Relaxed structures from a DFT study of these cases:
- an O vacancy with added F near the interface of amorphous HfO2 on amorphous InGaZnO4
- an O vacancy near the interface of amorphous HfO2 on amorphous InGaZnO4

They can include metastable forms and reference structures, such as a clean host or a free molecule. Learned potentials proposed many of the starting structures, and made any amorphous part.

A periodic cell (FGa20Hf40In20O159Zn20, charge +1), relaxed in r2SCAN:
260
Lattice="11 0 0 0 11 0 0 0 26.3517" pbc="T T T"
O 7.818 0.983 0.056
O 6.088 8.332 0.155
In 1.714 9.268 0.216
O 5.222 0.028 0.457
O 4.429 5.649 0.461
Ga 0.841 4.355 0.599
O 3.473 8.281 0.723
In 9.416 2.118 0.815
O 10.418 5.543 0.824
Zn 5.407 1.964 0.98
O 0.219 8.053 1.073
O 7.714 9.715 1.553
Zn 7.091 7.528 1.662
O 7.327 5.398 1.765
F 1.905 5.515 1.834
In 2.015 1.005 1.882
In 9.796 9.467 1.853
In 4.858 9.584 1.853
O 1.22 3.032 1.986
O 0.845 10.31 1.992
Zn 7.359 0.529 2.124
O 3.825 2.055 2.2
In 3.82 6.639 2.153
O 6.773 2.413 2.35
Ga 9.194 5.474 2.257
O 8.886 7.417 2.381
O 9.341 0.779 2.643
O 9.407 3.544 2.564
Zn 3.057 3.695 2.777
O 5.45 7.788 2.844
Zn 6.264 4.204 2.918
O 3.208 10.424 2.975
O 2.069 7.641 3.198
O 4.494 4.846 3.418
O 5.88 10.87 3.399
Ga 1.614 9.416 3.519
Ga 1.147 6.178 3.594
Zn 4.287 0.939 3.79
In 0.198 3.32 3.799
O 10.425 5.752 3.815
Zn 8.207 2.499 3.89
O 10.493 9.251 3.971
O 1.078 1.263 4.18
O 1.886 4.6 4.341
In 9.165 7.584 4.528
In 10.19 0.301 4.592
O 7.655 6.049 4.598
In 5.853 7.268 4.837
Ga 6.856 10.422 4.868
O 6.751 3.343 4.983
O 3.737 6.853 4.993
O 7.371 8.719 5.023
O 8.184 0.711 5.246
O 3.686 1.99 5.334
O 9.942 2.797 5.298
O 2.08 9.536 5.351
In 3.739 4.818 5.536
Ga 7.289 4.833 5.917
In 1.99 0.742 6.073
Zn 5.421 2.239 6.058
Ga 3.032 8.114 6.101
O 5.89 0.187 6.259
O 5.657 5.614 6.36
O 9.927 7.553 6.487
O 10.989 10.782 6.489
O 4.788 8.538 6.696
Zn 0.372 8.845 6.805
Ga 10.521 3.163 7.009
Ga 7.736 1.04 7.103
O 1.821 7.501 7.317
O 8.353 4.904 7.42
O 3.248 4.536 7.524
O 0.062 4.848 7.472
Ga 4.864 10.218 7.454
O 0.94 2.019 7.577
Ga 9.732 6.162 7.63
O 3.105 10.765 7.649
O 6.452 2.305 7.686
Zn 5.548 7.005 7.742
O 9.153 2.2 7.848
O 8.449 10.61 8.021
Zn 1.74 5.687 8.069
In 10.38 0.433 8.446
O 7.196 7.303 8.681
O 0.565 9.566 8.829
In 7.747 3.517 8.968
O 5.751 10.483 9.001
Zn 1.959 2.348 9.151
Ga 4.164 4.574 9.244
O 4.472 6.483 9.234
Ga 2.35 10.051 9.229
In 7.537 9.235 9.257
Zn 5.456 1.438 9.445
O 10.225 6.742 9.358
O 3.887 2.719 9.514
O 6.053 4.518 10.001
O 3.613 8.953 9.965
O 2.369 5.435 10.072
Ga 10.866 8.397 10.108
O 2.087 0.524 10.237
O 7.126 1.99 10.299
O 10.067 0.953 10.411
Ga 3.127 7.18 10.53
O 8.996 4.007 10.604
In 6.303 6.63 10.558
O 9.234 9.095 10.615
Ga 9.603 5.734 10.799
O 1.302 2.81 10.936
O 1.379 7.939 11.071
O 6.433 8.805 11.058
Ga 4.871 9.866 11.112
O 4.98 0.693 11.275
In 8.291 0.675 11.373
Zn 0.62 0.619 11.567
In 3.329 1.883 11.556
Ga 1.675 4.464 11.627
O 8.151 6.48 11.623
Zn 6.733 3.348 11.735
O 10.982 5.262 11.909
O 4.51 6.769 11.857
O 3.458 3.96 12.12
In 9.858 3.249 12.452
O 0.242 9.946 12.543
In 8.564 8.476 12.574
O 4.19 9.425 12.782
O 7.92 2.185 12.894
Ga 4.434 5.258 12.882
Ga 1.039 8.332 12.968
O 7.982 10.514 13.015
O 6.159 4.555 13.134
O 10.755 1.556 13.186
O 2.594 1.018 13.295
O 1.992 6.693 13.434
O 10.366 7.503 13.372
Zn 5.497 8.29 13.496
O 1.131 3.92 13.582
Zn 7.735 5.809 13.727
O 7.188 7.641 13.846
O 9.361 4.619 13.982
Zn 10.293 10.721 13.972
Hf 0.198 5.736 14.137
Zn 3.244 10.341 14.151
Hf 1.408 2.133 14.465
Hf 7.402 0.964 14.62
O 4.236 5.523 14.712
O 1.828 8.861 14.729
O 5.636 2.257 15.048
Hf 2.971 7.14 15.261
O 4.69 8.222 15.32
Hf 5.644 4.234 15.395
O 8.959 10.875 15.37
O 0.654 0.314 15.512
O 8.411 2.349 15.724
O 7.32 5.198 15.68
O 6.076 10.826 15.721
O 2.862 2.623 15.834
O 1.627 5.664 15.818
O 0.063 2.786 15.922
O 10.177 6.012 15.921
O 3.326 10.742 16.051
Hf 9.173 4.26 16.195
Hf 4.513 1.261 16.512
Hf 9.98 1.15 16.573
Hf 1.291 9.731 16.715
Hf 5.835 9.029 16.771
O 7.511 8.038 16.922
O 2.393 7.851 17.13
O 10.798 8.25 17.131
O 5.355 4.249 17.325
Hf 1.755 3.339 17.482
Hf 0.594 6.402 17.45
O 10.878 4.327 17.645
O 10.467 10.595 17.823
O 5.083 7.387 17.898
O 5.836 1.447 18.029
O 8.299 4.604 17.964
Hf 6.742 6.094 18.14
Hf 9.034 8.739 18.135
O 9.322 1.978 18.304
O 3.455 2.256 18.256
O 2.241 10.247 18.348
O 2.11 5.124 18.55
O 5.095 9.9 18.518
O 7.954 10.391 18.559
O 1.012 1.966 18.66
Hf 3.539 8.476 19.001
Hf 5.204 3.192 19.142
O 8.111 7.163 19.191
Hf 9.826 3.782 19.306
O 10.588 6.091 19.324
Hf 9.651 0.421 19.64
Hf 6.299 0.23 19.739
Hf 2.543 0.821 19.673
O 5.833 5.265 19.689
O 1.661 7.741 19.678
O 9.979 8.869 19.972
O 6.832 2.47 20.145
O 4.542 1.248 20.368
Hf 1.393 5.74 20.38
O 0.489 0.148 20.61
O 8.633 4.772 20.553
O 4.266 7.57 20.649
O 2.987 9.9 20.606
O 0.429 4.006 20.73
O 9.66 2.203 20.775
O 4.153 3.802 20.783
O 8.098 0.145 20.924
Hf 9.27 6.691 20.903
Hf 0.79 9.093 21.035
O 2.254 1.964 21.385
O 5.973 9.895 21.431
Hf 4.686 5.689 21.572
Hf 7.538 3.496 21.713
O 0.177 6.994 21.755
Hf 0.364 2.215 21.87
O 7.896 7.8 21.859
O 2.567 5.896 21.989
Hf 4.175 9.188 22.236
Hf 4.108 2.296 22.304
O 6.526 5.165 22.279
Hf 7.873 9.757 22.392
O 10.057 9.517 22.549
O 2.095 8.649 22.587
O 4.017 0.186 22.835
O 6.148 2.368 22.845
O 8.987 5.636 22.883
O 5.088 7.339 23.089
O 4.164 4.249 23.208
O 8.677 2.894 23.277
O 0.596 0.781 23.456
O 0.381 3.352 23.534
Hf 7.269 6.684 23.545
Hf 1.552 6.926 23.457
O 8.507 0.086 23.999
O 7.203 8.716 24.11
O 3.237 2.07 24.296
Hf 9.69 4.399 24.354
Hf 10.379 10.36 24.355
O 6.123 0.239 24.537
O 3.97 9.231 24.52
Hf 7.259 1.963 24.558
O 0.139 5.954 24.62
O 2.987 6.341 24.731
O 0.629 8.578 24.82
Hf 4.14 0.211 24.855
O 5.911 5.782 24.891
Hf 1.199 2.001 24.992
Hf 4.062 4.305 25.163
O 8.501 6.296 25.288
Hf 4.622 7.404 25.286
O 5.563 2.941 25.664
O 8.245 3.542 25.656
O 9.271 9.191 25.829
Hf 7.272 9.956 25.787
O 10.747 3.228 25.95
O 2.253 3.743 25.939
Hf 10.224 7.256 25.889
O 10.81 0.712 25.952
O 2.404 0.33 26.145
Zn 7.043 4.975 26.253

A periodic cell (FGa20Hf40In20O159Zn20, charge +1), relaxed in HSE06:
260
Lattice="11 0 0 0 11 0 0 0 26.3517" pbc="T T T"
O 7.824 1.014 0.039
O 6.048 8.399 0.131
In 1.709 9.358 0.215
O 5.184 0.066 0.461
O 4.29 5.759 0.479
Ga 0.936 4.293 0.708
O 3.403 8.295 0.678
In 9.413 2.209 0.808
O 10.851 5.773 0.906
Zn 5.258 1.994 0.969
O 0.016 8.201 1.114
O 7.711 9.736 1.505
Zn 7.056 7.592 1.627
O 7.09 5.435 1.792
In 4.822 9.555 1.785
In 9.746 9.761 1.831
In 1.931 1.067 1.933
O 0.815 10.363 1.866
Zn 7.257 0.557 2.028
O 0.945 2.957 2.087
F 1.991 5.288 2.139
O 3.74 2.067 2.247
O 6.673 2.413 2.321
In 3.669 6.645 2.279
Ga 0.412 6.868 2.368
O 8.819 7.384 2.428
O 9.284 0.913 2.589
O 9.249 3.728 2.695
Ga 8.701 5.523 2.774
O 5.398 7.781 2.806
Zn 6.057 4.133 2.862
O 3.228 10.372 2.877
O 1.881 7.763 2.993
Zn 3.001 3.555 3.136
O 5.909 10.814 3.38
O 4.443 4.869 3.493
Ga 1.609 9.579 3.547
O 10.517 5.953 3.723
Zn 4.265 0.815 3.76
Zn 8.137 2.454 3.822
In 0.128 3.901 3.833
O 10.361 9.381 3.895
O 1.262 0.671 4.103
O 7.832 5.953 4.514
In 10.246 0.455 4.604
In 9.211 7.724 4.583
O 1.996 4.028 4.7
In 5.806 7.296 4.777
Ga 6.898 10.406 4.844
O 3.679 6.91 4.874
O 6.759 3.308 5.006
O 7.351 8.673 5.009
O 8.212 0.712 5.211
O 10.236 2.664 5.21
O 3.767 1.682 5.39
O 2.03 9.417 5.394
In 3.642 4.941 5.567
Ga 7.292 4.819 5.882
In 2.032 0.631 6.092
Zn 5.44 2.18 6.072
Ga 3.016 8.057 6.114
O 5.708 5.729 6.232
O 6.009 0.106 6.304
O 9.947 7.545 6.515
O 10.985 10.768 6.498
O 4.791 8.492 6.665
Zn 0.429 8.818 6.813
Ga 10.671 3.067 6.96
Ga 7.768 1.002 7.087
O 0.092 4.784 7.442
O 8.341 4.91 7.393
O 1.873 7.433 7.38
Ga 4.904 10.163 7.447
O 1.03 1.936 7.604
O 3.363 4.561 7.562
Ga 9.777 6.104 7.605
O 6.503 2.272 7.685
Zn 5.57 6.995 7.746
O 3.143 10.667 7.666
O 9.22 2.186 7.77
O 8.474 10.602 8.047
Zn 1.773 5.617 8.109
In 10.408 0.393 8.439
O 7.203 7.31 8.694
O 0.61 9.53 8.834
In 7.817 3.471 8.937
O 5.768 10.432 9.007
Zn 2.045 2.268 9.174
Ga 4.231 4.549 9.279
O 4.53 6.457 9.264
O 10.257 6.672 9.343
In 7.57 9.222 9.268
Ga 2.392 9.998 9.252
Zn 5.514 1.396 9.457
O 3.953 2.697 9.542
O 6.122 4.499 10
O 3.648 8.913 10.014
O 2.42 5.399 10.106
Ga 10.904 8.335 10.078
O 2.161 0.474 10.262
O 7.189 1.965 10.282
O 10.106 0.907 10.393
O 9.012 3.97 10.616
In 6.339 6.622 10.558
Ga 3.167 7.145 10.552
O 9.28 9.029 10.594
Ga 9.627 5.695 10.797
O 1.374 2.757 10.95
O 1.401 7.902 11.069
O 6.487 8.795 11.075
Ga 4.914 9.841 11.129
O 5.033 0.667 11.29
In 8.347 0.694 11.381
Zn 0.661 0.609 11.559
In 3.39 1.853 11.576
Ga 1.71 4.412 11.64
O 8.178 6.447 11.613
Zn 6.794 3.373 11.704
O 0.005 5.21 11.905
O 4.551 6.739 11.87
O 3.495 3.925 12.15
In 9.87 3.252 12.486
In 8.592 8.457 12.54
O 0.29 9.947 12.561
O 4.246 9.42 12.805
O 7.94 2.182 12.896
Ga 4.468 5.233 12.891
Ga 1.051 8.321 12.96
O 8.092 10.515 13.009
O 10.777 1.564 13.181
O 6.188 4.539 13.154
O 2.634 1.018 13.311
O 10.387 7.483 13.349
O 2.007 6.695 13.447
Zn 5.538 8.282 13.53
O 1.158 3.913 13.591
Zn 7.754 5.809 13.731
O 7.241 7.647 13.832
O 9.386 4.617 13.993
Zn 10.281 10.726 13.952
Hf 0.224 5.728 14.131
Zn 3.259 10.326 14.152
Hf 1.426 2.117 14.464
Hf 7.425 0.974 14.633
O 4.257 5.519 14.716
O 1.844 8.852 14.74
O 5.657 2.262 15.076
Hf 2.984 7.137 15.267
O 4.712 8.207 15.342
Hf 5.665 4.239 15.405
O 8.968 10.895 15.386
O 0.661 0.311 15.515
O 8.439 2.36 15.724
O 7.339 5.197 15.681
O 6.089 10.83 15.72
O 2.872 2.615 15.84
O 1.639 5.667 15.823
O 0.1 2.787 15.933
O 10.198 6.01 15.915
O 3.341 10.738 16.057
Hf 9.178 4.274 16.202
Hf 4.516 1.261 16.517
Hf 10.003 1.157 16.58
Hf 1.301 9.724 16.709
Hf 5.838 9.04 16.788
O 7.507 8.04 16.937
O 2.397 7.85 17.135
O 10.802 8.252 17.136
O 5.381 4.283 17.341
Hf 0.592 6.401 17.444
Hf 1.748 3.336 17.474
O 10.867 4.326 17.655
O 10.46 10.592 17.821
O 5.09 7.405 17.926
O 5.831 1.462 18.038
O 8.3 4.614 17.974
Hf 9.033 8.745 18.133
Hf 6.73 6.099 18.165
O 9.326 1.973 18.308
O 3.457 2.273 18.254
O 2.241 10.24 18.35
O 2.088 5.13 18.549
O 5.083 9.915 18.522
O 1.022 1.952 18.64
O 7.942 10.387 18.558
Hf 3.53 8.486 19.01
Hf 5.194 3.203 19.148
O 8.112 7.176 19.203
Hf 9.806 3.775 19.31
O 10.572 6.107 19.324
Hf 9.645 0.406 19.639
Hf 6.286 0.241 19.737
Hf 2.541 0.826 19.665
O 5.83 5.271 19.714
O 1.654 7.748 19.68
O 9.966 8.924 19.973
O 6.816 2.489 20.158
O 4.533 1.26 20.364
Hf 1.36 5.745 20.366
O 0.492 0.159 20.612
O 8.633 4.771 20.577
O 2.973 9.902 20.609
O 0.411 4.008 20.724
O 4.244 7.58 20.668
O 9.672 2.187 20.768
O 4.152 3.815 20.797
O 8.08 0.153 20.913
Hf 9.243 6.693 20.911
Hf 0.787 9.103 21.021
O 2.249 1.979 21.364
O 5.961 9.902 21.432
Hf 4.647 5.703 21.594
Hf 7.484 3.535 21.724
O 0.153 7.013 21.738
Hf 0.364 2.209 21.857
O 7.871 7.803 21.866
O 2.53 5.902 21.979
Hf 4.162 9.197 22.241
Hf 4.087 2.313 22.307
O 6.483 5.194 22.305
Hf 7.86 9.763 22.372
O 2.064 8.667 22.592
O 10.039 9.53 22.561
O 4.011 0.193 22.827
O 6.118 2.397 22.858
O 8.921 5.662 22.906
O 5.069 7.351 23.107
O 4.134 4.266 23.231
O 8.627 2.927 23.278
Hf 1.528 6.94 23.432
O 0.584 0.805 23.453
O 0.343 3.361 23.533
Hf 7.208 6.712 23.558
O 8.468 0.109 23.979
O 7.192 8.74 24.096
O 3.19 2.068 24.255
Hf 9.681 4.405 24.325
Hf 10.347 10.407 24.34
O 6.087 0.283 24.547
O 0.062 6.019 24.541
O 3.931 9.251 24.518
Hf 7.223 1.995 24.57
O 2.947 6.332 24.697
Hf 4.096 0.229 24.841
O 0.62 8.622 24.888
Hf 1.177 2.037 24.997
O 5.878 5.819 24.95
Hf 4.039 4.367 25.19
O 8.496 6.305 25.346
Hf 4.545 7.42 25.346
O 5.533 2.997 25.684
O 8.244 3.56 25.669
Hf 7.258 9.997 25.743
Hf 10.179 7.29 25.838
O 9.253 9.229 25.778
O 10.744 0.803 25.918
O 10.737 3.356 25.978
O 2.296 3.664 26.017
O 2.365 0.4 26.126
Zn 7.043 4.98 26.278
